Within rev-vdW-DF2, VWSe4 [P-6m2, no. 187] is found to have an atomic volume of 20 Å3/atom. A 2D sheet of PtSe2 (on the lattice of PtS2) was studied in HSE06, where its calculated smallest direct gap equals 1.996 eV. Au [Fm-3m, no. 225] (at 7.5 GPa) was studied in PBEsol, where its DOS within ~0.2 eV of E_F equals 0.277 states/eV per atom, its ⟨v_F⟩ equals 13.53 10⁵ m/s and its m.p. equals 1524 K. As measured, Au (Fm-3m) at ambient pressure has a melting point of 1063 °C, or 1336 K (bulk). MgInAlO4 [Imma, no. 74] was studied in BLYP, where its m_e* equals 0.29 mₑ. Within LDA, CuAl2 [Cmmm, no. 65] is found to have a calculated electronic band gap of 0.0 eV. In experiments on CuAl2 (CuAl2 type, I4/mcm), the band gap is 0 eV (a metal, no gap). Within PBE+D3, In4Ga3Sb7 [R3m, no. 160] (remark: doubtful: it includes the strain energy of another functional's geometry) is found to have a formation energy of -0.1 eV per atom. Within PBEsol, Al3PAsSb [P3m1] is found to have a m_e* of 0.33 mₑ. Within MACE-MPA-0 (machine-learned potential), BiMn2SbO6 [R3] is found to have a minimum optical phonon frequency ω_min at the Γ point (imaginary modes negative) of 59.60 1/cm.